Within harmonic transition-state theory on rev-vdW-DF2, the reaction Ru(CH3)Cp(CO)2* + H* → RuCp(CO)2* + CH4* on Ru(0001) (remark: this method missed its lab check on barriers; the path may rise further; only an estimate, as no saddle converged) is found to have a lg(k_f/s⁻¹) at 200 °C, site-normalised, unit coverages of 0.0, a lg(k_f/s⁻¹) at 300 °C, site-normalised, unit coverages of 2.4, a lg(k_f/s⁻¹) at 400 °C, site-normalised, unit coverages of 4.0 and a base-10 logarithm of the per-site reverse rate constant in s⁻¹ at 300 °C and unit coverages of -6.7. Within harmonic transition-state theory on rev-vdW-DF2, the elementary step CH3NCH* + * → CH3NC* + H* on Mo(321) (remark: this method missed its lab check on barriers) is found to have a log10 of the forward rate constant in s⁻¹ at 200 °C of 9.2, a log10 of the forward rate constant in s⁻¹ at 300 °C of 9.9, a log10 of the forward rate constant in s⁻¹ at 400 °C of 10.5 and a base-10 logarithm of the per-site reverse rate constant in s⁻¹ at 300 °C and unit coverages of 4.9. Within harmonic transition-state theory on r2SCAN+rVV10//rev-vdW-DF2, the reaction Rh(acac)(CO)2* → Rh(CO)2* + acac* on Rh(111) precovered with 1.3 acac per nm² (1.57 nm² cell, acac: acetylacetonate) (remark: the same calculation in rev-vdW-DF2 missed its lab check on clean surfaces' barriers; the slab's lower magnetic state isn't used; may be too fast, as any rise to the separated fragments isn't counted) is found to have a log10 of the forward rate constant in s⁻¹ at 200 °C of 0.1, a log10 of the forward rate constant in s⁻¹ at 300 °C of 2.6, a log10 of the forward rate constant in s⁻¹ at 400 °C of 4.4 and a log10 of the reactive sticking probability at 300 °C, assuming no blocking by the layer of 0.0.